Formula; Space group; Case; Theory; Remark; Electronic DOS in a window of about ±0.2 eV centered on the Fermi energy [states/eV per atom]
Au6Ag; C2/m; (001) surface plane, 12.7 Å thick film; PBE+D3; doubtful: the k-mesh, or the interpolation on it, may be too coarse; 0.293
3R-tantalum disulphide; -; isolated sheet, 1 ML; MS2; -; 0.784